First-principles data

* La2RuAg (P4/mmm): DFT-r2SCAN main component Vzz of the EFG tensor at La -6.65 ×10²¹ V/m², (Vxx − Vyy)/Vzz at the La site 0.00, magnitude of e²qQ/h at the La site 33.1 MHz, highest-frequency La NQR line 7.10 MHz, main component Vzz of the EFG tensor at Ru 0.80 ×10²¹ V/m², (Vxx − Vyy)/Vzz at the Ru site 0.00
* monoclinic Ba3In2P4 (C2/c, No. 15): r²SCAN+rVV10 effective mass of holes at 3° to the c-axis 0.28 m_e, hole effective mass at 3° from the a* axis 0.99 m_e, hole eff. mass (b direction) 1.6 m_e
* monoclinic Ag2Ni2RhO6 (C2/m, No. 12): r²SCAN+U Ag atomic magnetic moment μ(Ag) -0.08 μ_B, Ni atomic magnetic moment μ(Ni) 1.20 μ_B, Rh atomic magnetic moment μ(Rh) -0.50 μ_B
* monoclinic Sc3Hf4N8 (C2/m, No. 12): DFT-r2SCAN absorptive part of the interband relative permittivity at 3 eV 5.9, absorptive part of the interband relative permittivity at 5 eV 4.6
* CeP2O7 (P212121): DFT-r2SCAN nearest-neighbour P–O distance 1.52 Å, nearest-neighbour Ce–O distance 2.22 Å
* monoclinic Li6Zr2O7 (C2/c, No. 15): DFT-r2SCAN avg. Bader charge (Li) 0.89 e, avg. Bader charge (Zr) 2.62 e, avg. Bader charge (O) -1.51 e
* cubic MoFe4Ir (F-43m, No. 216): DFT-r2SCAN Fe–Fe nearest-neighbor distance 2.36 Å, nearest-neighbour Fe–Ir distance 2.78 Å, nearest-neighbour Mo–Fe distance 2.78 Å
* orthorhombic LuMn2 (Cmcm, No. 63): DFT-r2SCAN incompressibility 59 GPa